Calculated properties

Crystal	Symmetry	Method	Remark	Result
Ga2Cs2SeTe3	C2	SevenNet-l3i5 (machine-learned potential)	-	G_VRH 7.36 GPa; Young's modulus E in the Hill approximation 19.14 GPa; ν (Hill average) 0.301; longitudinal acoustic velocity (polycrystalline average) 2.392 km s⁻¹; S-wave velocity of the polycrystalline material 1.277 km s⁻¹; Debye temperature Θ_D from the average sound velocity 124.3 K
InScS2	P63/mmc	DFT-PBEsol	without LO-TO splitting	maximum zone-center phonon frequency (no LO-TO splitting) 361 1/cm
Al3Ir2Fe	P4/mmm	DFT (LDA)	-	calculated band-gap energy 0.00 eV
AlHf2TaB8	P6/mmm	DFT-HSE06	doubtful: it includes the strain energy of another functional's geometry	formation energy -0.71 eV per atom